DFT results

| compound | space group | case | theory | remark | result |
|---|---|---|---|---|---|
| the gas-phase oxidative addition Mo(CH2CHCHCH2)2 + H2 → MoH2(CH2CHCHCH2)2 | - | - | PBE0-D3(BJ)//ωB97X-D3(BJ) | the same calculation in ωB97M-V missed its lab check on activation energies; a lower saddle may exist | relative enthalpy of the triplet transition state for step 2 of 2 at 298 K (separated reactants = 0) 9.5 kJ/mol |
| atomic N adsorbed on Si-terminated CoSi2(111) precovered with 9.9 N per nm² | - | 1.12 nm² cell | rev-vdW-DF2 | the surface itself rearranges; the layer rearranges into a higher form than its reference, and a lower one may exist; may include a further rebuilding of the surface | net Bader charge of the adsorbate -2.03 e; adsorbate-induced work function change -0.01 eV; highest harmonic vibrational frequency of the adsorbate 823 cm^-1 |
| Ge(100)-(2×1):H (one H on each dimer atom) after adsorbing 3.1 HCl per nm² | - | removal of one surface atom as GeHCl2(g), 1.28 nm² cell | rev-vdW-DF2//r²SCAN+rVV10 | not checked against measurements; a rebuilt layer, which a real surface needn't reach; an upper bound | ΔE_removal at the most favorable site found, with any ligands drawn from the surface 2.56 eV |
| InAl3P4 | P-43m | Sr on Al's site, an ordered alloy, with the pure elements as reservoirs | r²SCAN with HSE06 band edges | not converged with the cell's size; not checked against measurements | formation energy (EF = Eg/2) 1.38 eV; preferred defect charge q with the electron chemical potential at mid-gap -1 e |
| diamond (Fd-3m) with In on 3.12% of the C sites (5.5×10²¹ cm⁻³) | - | periodic array of neutral dopants, at the undoped r2SCAN lattice, no spin-orbit coupling | r2SCAN meta-GGA | not checked against measurements; its carriers are neither clearly free nor bound; the valence band edge is ill-defined | energy of the lowest VBM-derived level in the doped crystal relative to the undoped VBM -1.225 eV; spectral weight of the lowest sublevel of the split valence band edge 48 %; ΔE on doping of the 2nd-lowest split VBM level 1.484 eV; share of the valence-band-edge spectral weight in the second-lowest split level 40 % |
| adlayer of NiCp on Al-terminated NiAl(100) | - | 1.49 nm² cell | rev-vdW-DF2 | not checked against measurements | E_f per adsorbate at 4.7 nm⁻² (average, referenced to Ni(s), CH4(g) and H2(g)) 4.71 eV |
| adsorbate-free Rh (111) facet | - | C atom (in C5H7CuO2; bonded to O and 2 C; one of 2 alike) of the adsorbed product of the step Cu(acac)2 → Cu(acac)* + acac*, coverage 1.01 per nm² | r²SCAN+rVV10 | the product may have lower forms | internuclear distance of the carbon-oxygen bond 1.25 angstrom; min. C-C bond distance 1.46 angstrom; upper end of the C–C bond-length range 1.50 angstrom; Δz above the uppermost heavy atom of the adsorbate-free surface 2.8 angstrom |
| Nb4N3 | I4/mmm | point defect Ge_Nb, the lowest of the inequivalent sites, rich limits set by the pure elements or spontaneous vacancies, ignoring other compounds | PBEsol on r²SCAN geometries | not checked against measurements | solution energy of Ge under Nb-rich conditions, relative to bulk Ge 3.11 eV; solution energy of Ge under N-rich conditions, relative to bulk Ge 1.07 eV |